First-principles data

HSE06 gives Cs$_{3}$Y$_{3}$NpSe$_{8}$ (space group R$\bar{3}$m, #166) a theoretical band gap of 2.24 eV.
r2SCAN+rVV10 gives BaAgS$_{5}$ (space group C2/c, #15) a density of 3.98 g/cm³.
r2SCAN predicts that ScBe5 (space group P6/mmm) has a reflectance (450 nm) of 43 %, a reflectance (550 nm) of 46 %, a reflectance (633 nm) of 48 % and a reflectance (650 nm) of 47 %.
r2SCAN+rVV10 predicts that AgAlTeS (space group Cc, #9) has an electron mass (at 26° from the normal to the ab plane) of 0.18 m_e, an electron mass (at 26° from a) of 0.20 m_e and an electron mass (along b) of 0.20 m_e.